{"compound": "Co₈Sn", "space_group": "I4/mmm, No. 139", "method": "GGA-PBEsol", "bulk elastic modulus [GPa]": 205}
{"compound": "Co₃FePt", "space_group": "P2₁/m, No. 11", "method": "r²SCAN", "minimum atomic pair distance r_min [Å]": 2.442}
{"compound": "Co₅V", "space_group": "Cmmm, No. 65", "method": "GGA-PBEsol", "remark": "doubtful", "enthalpy of formation [eV per atom]": -0.07}
{"compound": "Cu₃NbSe₃Te", "space_group": "R3m, No. 160", "system": "Sb_Te defect, 1 out of 4", "method": "GGA-PBEsol", "substitution energy [eV]": 1.48}
{"compound": "NiCu2Al", "space_group": "P4/mmm", "system": "Zn substituting for Al, 12.5% Zn", "method": "r2SCAN+rVV10", "N(E) within ~0.4 eV of EF [states/eV per atom]": 0.390}
{"compound": "Mo₃Nb₂Si₁₀(010) surface", "space_group": "Fmmm, No. 69", "system": "8.0-Å-thick slab", "method": "GGA-PBEsol", "N(E) within ~0.2 eV of EF [states/eV per atom]": 0.520}
{"compound": "RuRh2Pd", "space_group": "R-3m", "system": "(11-20) surface, 5.4 Å film", "method": "r²SCAN", "mean nearest-neighbour distance [Å]": 2.557, "slab thickness between the outermost nuclei [Å]": 4.088, "minimum atomic pair distance r_min [Å]": 2.507}
{"compound": "InIr₂Mg(110) surface", "space_group": "Fm3̄m, No. 225", "system": "4.5-Å-thick slab", "method": "GGA-PBEsol", "electron work function [eV]": 3.76}